Calculated properties

K-Au compound K3Au (space group No. 63)
functional: r2SCAN+rVV10
atomic volume: 46.0 Å³ per atom

CoMnN2 (cobalt manganese nitride) (space group No. 122), (102) surface plane
functional: r2SCAN meta-GGA
work function: 4.59 eV